Simulation summary

| Crystal | Space group | Functional | Result |
|---|---|---|---|
| Pb3Zr2TiO9 | No. 8 | r2SCAN meta-GGA | Pb 6s orbital occupancy per atom 1.8; lead 6s band centre (filled states only, valence band top at zero) -5.54 eV; Pb 6p orbital occupancy per atom 0.9; lead 6p band centre (filled states only, valence band top at zero) -3.01 eV; Zr 4d orbital occupancy per atom 1.8; zirconium 4d band centre (filled states only, valence band top at zero) -3.36 eV |
| La6OsCl10 | No. 2 | r2SCAN+rVV10 | La 5d orbital occupancy per atom 1.7; lanthanum 5d band centre (filled states only, valence band top at zero) -3.34 eV; La 4f orbital occupancy per atom 0.2; lanthanum 4f band centre (filled states only, valence band top at zero) -3.10 eV; Os 5d orbital occupancy per atom 6.8; osmium 5d band centre (filled states only, valence band top at zero) -2.19 eV |
| ZnFeP2O7 | No. 14 | r2SCAN+U | Zn 3d orbital occupancy per atom 10; zinc 3d band centre (filled states only, valence band top at zero) -5.61 eV; Fe 3d orbital occupancy per atom 6.1; iron 3d band centre (filled states only, valence band top at zero) -3.30 eV; P 3p orbital occupancy per atom 1.0; phosphorus 3p band centre (filled states only, valence band top at zero) -6.91 eV |
| BaMgInGe2 | No. 119 | r2SCAN meta-GGA | Ge 4s orbital occupancy per atom 1.6; barycentre of the filled part of the Ge 4s band referenced to the Fermi energy -8.11 eV; Ge 4p orbital occupancy per atom 3.4; barycentre of the filled part of the Ge 4p band referenced to the Fermi energy -2.47 eV |
| Cs6HCl2F3 | C2/m | r2SCAN+rVV10 | F 2p orbital occupancy per atom 5.9; fluorine 2p band centre (filled states only, valence band top at zero) -3.06 eV |
| Ba2MgAu3 | No. 69 | r2SCAN meta-GGA | Ba 5p orbital occupancy per atom 6.0; barycentre of the filled part of the Ba 5p band referenced to the Fermi energy -14.16 eV; Au 5d orbital occupancy per atom 9.8; barycentre of the filled part of the Au 5d band referenced to the Fermi energy -4.61 eV |
| Ba2Pd5Pt5 | No. 47 | r2SCAN meta-GGA | Ba 5p orbital occupancy per atom 6.0; barycentre of the filled part of the Ba 5p band referenced to the Fermi energy -12.64 eV; Pd 4d orbital occupancy per atom 9.3; barycentre of the filled part of the Pd 4d band referenced to the Fermi energy -2.54 eV; Pt 5d orbital occupancy per atom 9.0; barycentre of the filled part of the Pt 5d band referenced to the Fermi energy -2.88 eV |
| LaAgSi | No. 186 | r2SCAN meta-GGA | La 5d orbital occupancy per atom 2.0; barycentre of the filled part of the La 5d band referenced to the Fermi energy -2.57 eV; La 4f orbital occupancy per atom 0.2; barycentre of the filled part of the La 4f band referenced to the Fermi energy -1.79 eV; Ag 4d orbital occupancy per atom 9.7; barycentre of the filled part of the Ag 4d band referenced to the Fermi energy -5.56 eV |
| ZrAu8 | No. 139 | r2SCAN meta-GGA | Zr 4d orbital occupancy per atom 3.0; barycentre of the filled part of the Zr 4d band referenced to the Fermi energy -3.44 eV; Au 5d orbital occupancy per atom 9.7; barycentre of the filled part of the Au 5d band referenced to the Fermi energy -4.57 eV |
| Bi2FePd3O8 | No. 2 | r2SCAN+U | Pd 4d orbital occupancy per atom 8.4; barycentre of the filled part of the Pd 4d band referenced to the Fermi energy -2.87 eV; O 2p orbital occupancy per atom 5.0; barycentre of the filled part of the O 2p band referenced to the Fermi energy -3.73 eV |
| Na4CeO4 | C2/m | r2SCAN meta-GGA | Ce 5d orbital occupancy per atom 1.5; cerium 5d band centre (filled states only, valence band top at zero) -1.94 eV; Ce 4f orbital occupancy per atom 0.9; cerium 4f band centre (filled states only, valence band top at zero) -0.68 eV; O 2p orbital occupancy per atom 5.0; oxygen 2p band centre (filled states only, valence band top at zero) -1.08 eV |
| Zr2V3Si4 | P21/c | r2SCAN meta-GGA | Zr 4d orbital occupancy per atom 3.3; barycentre of the filled part of the Zr 4d band referenced to the Fermi energy -2.80 eV; V 3d orbital occupancy per atom 4.1; barycentre of the filled part of the V 3d band referenced to the Fermi energy -2.07 eV; Si 3p orbital occupancy per atom 3.0; barycentre of the filled part of the Si 3p band referenced to the Fermi energy -3.76 eV |
| TiTaVIr | No. 47 | r2SCAN meta-GGA | Ti 3d orbital occupancy per atom 2.9; barycentre of the filled part of the Ti 3d band referenced to the Fermi energy -2.14 eV; Ta 5d orbital occupancy per atom 4.1; barycentre of the filled part of the Ta 5d band referenced to the Fermi energy -2.66 eV; V 3d orbital occupancy per atom 4.0; barycentre of the filled part of the V 3d band referenced to the Fermi energy -1.33 eV |
| Sc2AsS | No. 194 | r2SCAN meta-GGA | Sc 3d orbital occupancy per atom 1.9; barycentre of the filled part of the Sc 3d band referenced to the Fermi energy -3.16 eV; As 4s orbital occupancy per atom 1.6; barycentre of the filled part of the As 4s band referenced to the Fermi energy -11.56 eV; As 4p orbital occupancy per atom 4.1; barycentre of the filled part of the As 4p band referenced to the Fermi energy -3.39 eV |
| Rb2Sn(OH)6 | No. 148 | r2SCAN meta-GGA | O 2p orbital occupancy per atom 5.1; oxygen 2p band centre (filled states only, valence band top at zero) -1.80 eV; H 1s orbital occupancy per atom 0.3; hydrogen 1s band centre (filled states only, valence band top at zero) -4.68 eV |
| Lu2Te4O11 | No. 15 | r2SCAN meta-GGA | Te 5p orbital occupancy per atom 1.9; tellurium 5p band centre (filled states only, valence band top at zero) -4.38 eV; O 2p orbital occupancy per atom 5.0; oxygen 2p band centre (filled states only, valence band top at zero) -2.76 eV |
| TcOs | No. 187 | r2SCAN meta-GGA | Tc 4d orbital occupancy per atom 6.0; barycentre of the filled part of the Tc 4d band referenced to the Fermi energy -2.95 eV; Os 5d orbital occupancy per atom 6.8; barycentre of the filled part of the Os 5d band referenced to the Fermi energy -3.49 eV |
| C10H18AgN3O6 | No. 2 | r2SCAN+rVV10 | N 2p orbital occupancy per atom 3.3; nitrogen 2p band centre (filled states only, valence band top at zero) -6.19 eV; H 1s orbital occupancy per atom 0.5; hydrogen 1s band centre (filled states only, valence band top at zero) -6.22 eV |
| Li2Mn3O7 | No. 2 | r2SCAN+U | Mn 3d orbital occupancy per atom 4.8; manganese 3d band centre (filled states only, valence band top at zero) -4.02 eV; O 2p orbital occupancy per atom 5.0; oxygen 2p band centre (filled states only, valence band top at zero) -2.97 eV |
| TlAc2AgS4 | No. 63 | r2SCAN+rVV10 | Tl 6s orbital occupancy per atom 1.9; thallium 6s band centre (filled states only, valence band top at zero) -4.19 eV; Tl 6p orbital occupancy per atom 0.8; Ag 4d orbital occupancy per atom 9.8; silver 4d band centre (filled states only, valence band top at zero) -3.48 eV; Ac 6d orbital occupancy per atom 1.8 |
| Na2InPuBr6 | No. 146 | r2SCAN+U | In 5s orbital occupancy per atom 1.9; indium 5s band centre (filled states only, valence band top at zero) -2.24 eV; In 5p orbital occupancy per atom 0.8; Pu 6d orbital occupancy per atom 1.8; Pu 5f orbital occupancy per atom 5.2; plutonium 5f band centre (filled states only, valence band top at zero) -0.88 eV |
| Ta3SiC2 | No. 194 | r2SCAN meta-GGA | Ta 5d orbital occupancy per atom 3.9; barycentre of the filled part of the Ta 5d band referenced to the Fermi energy -4.40 eV; Si 3p orbital occupancy per atom 2.8; barycentre of the filled part of the Si 3p band referenced to the Fermi energy -4.08 eV; C 2p orbital occupancy per atom 3.3; barycentre of the filled part of the C 2p band referenced to the Fermi energy -5.28 eV |
| SrLaAgSi3 | No. 69 | r2SCAN meta-GGA | La 5d orbital occupancy per atom 2.3; barycentre of the filled part of the La 5d band referenced to the Fermi energy -2.41 eV; La 4f orbital occupancy per atom 0.2; barycentre of the filled part of the La 4f band referenced to the Fermi energy -2.01 eV; Ag 4d orbital occupancy per atom 9.8; barycentre of the filled part of the Ag 4d band referenced to the Fermi energy -5.83 eV |
| Zr3RhZn2 | No. 123 | r2SCAN meta-GGA | Zr 4d orbital occupancy per atom 3.3; barycentre of the filled part of the Zr 4d band referenced to the Fermi energy -2.19 eV; Rh 4d orbital occupancy per atom 8.3; barycentre of the filled part of the Rh 4d band referenced to the Fermi energy -3.20 eV; Zn 3d orbital occupancy per atom 9.9; barycentre of the filled part of the Zn 3d band referenced to the Fermi energy -7.45 eV |
| ZrCrPt6 | P4/mmm | r2SCAN meta-GGA | Zr 4d orbital occupancy per atom 2.9; barycentre of the filled part of the Zr 4d band referenced to the Fermi energy -3.76 eV; Cr 3d orbital occupancy per atom 4.9; barycentre of the filled part of the Cr 3d band referenced to the Fermi energy -1.80 eV; Pt 5d orbital occupancy per atom 8.9; barycentre of the filled part of the Pt 5d band referenced to the Fermi energy -3.57 eV |
| Zr3TiTe4 | Pmn21 | r2SCAN meta-GGA | Te 5p orbital occupancy per atom 4.4; barycentre of the filled part of the Te 5p band referenced to the Fermi energy -4.24 eV |
| Rb3AgPd2F9 | No. 164 | r2SCAN meta-GGA | Rb 4p orbital occupancy per atom 6.0; barycentre of the filled part of the Rb 4p band referenced to the Fermi energy -9.81 eV; Ag 4d orbital occupancy per atom 9.6; barycentre of the filled part of the Ag 4d band referenced to the Fermi energy -2.59 eV; Pd 4d orbital occupancy per atom 8.3; barycentre of the filled part of the Pd 4d band referenced to the Fermi energy -2.55 eV |
| Ca4AgGa | No. 123 | r2SCAN meta-GGA | Ag 4d orbital occupancy per atom 9.9; barycentre of the filled part of the Ag 4d band referenced to the Fermi energy -4.98 eV; Ga 4s orbital occupancy per atom 1.7; barycentre of the filled part of the Ga 4s band referenced to the Fermi energy -5.78 eV; Ga 4p orbital occupancy per atom 3.1; barycentre of the filled part of the Ga 4p band referenced to the Fermi energy -1.36 eV |
| C24H32N2NiO10 | P-1 | r2SCAN+rVV10 | N 2p orbital occupancy per atom 3.5; nitrogen 2p band centre (filled states only, valence band top at zero) -4.75 eV; H 1s orbital occupancy per atom 0.6; hydrogen 1s band centre (filled states only, valence band top at zero) -6.06 eV; Ni 3d orbital occupancy per atom 8.3; nickel 3d band centre (filled states only, valence band top at zero) -1.20 eV |
| Pd3CuAg2 | No. 164 | r2SCAN meta-GGA | Pd 4d orbital occupancy per atom 9.4; barycentre of the filled part of the Pd 4d band referenced to the Fermi energy -2.33 eV; Cu 3d orbital occupancy per atom 9.8; barycentre of the filled part of the Cu 3d band referenced to the Fermi energy -2.05 eV; Ag 4d orbital occupancy per atom 9.9; barycentre of the filled part of the Ag 4d band referenced to the Fermi energy -4.49 eV |
| AlZrSbO6 | No. 102 | r2SCAN meta-GGA | Al 3p orbital occupancy per atom 0.7; aluminum 3p band centre (filled states only, valence band top at zero) -4.19 eV; Zr 4d orbital occupancy per atom 1.7; zirconium 4d band centre (filled states only, valence band top at zero) -3.66 eV; Sb 5s orbital occupancy per atom 0.7; antimony 5s band centre (filled states only, valence band top at zero) -8.45 eV |
| Ga6AlSn | No. 123 | r2SCAN meta-GGA | Ga 4s orbital occupancy per atom 1.3; barycentre of the filled part of the Ga 4s band referenced to the Fermi energy -5.27 eV; Ga 4p orbital occupancy per atom 1.8; barycentre of the filled part of the Ga 4p band referenced to the Fermi energy -4.28 eV; Al 3p orbital occupancy per atom 1.8; barycentre of the filled part of the Al 3p band referenced to the Fermi energy -4.84 eV |